Computed values

With LDA, we obtain for Sn substituting for S (site 1 of 2) in 4H-ZnS (space group P63mc) (1 in 16) (remark: doubtful: it includes the strain energy of another functional's geometry) a substitution energy of 4.70 eV. With HSE06, we obtain for W<sub>Nb</sub> in hexagonal Zr<sub>3</sub>NbC<sub>2</sub>N<sub>2</sub> (space group P-6m2, hexagonal) (1 in 4) a substitution energy of 1.17 eV. With PET-OMat-S (machine-learned potential), we obtain for Ta substituting for Mo in Ti3Mo2Ni (space group P4/mmm) (1 in 8) a substitution energy of 0.39 eV. With r2SCAN, we obtain for Hf<sub>V</sub> (13-fold site) in orthorhombic divanadium phosphide (space group Pnma, orthorhombic) (1 in 16) a substitution energy of -0.54 eV.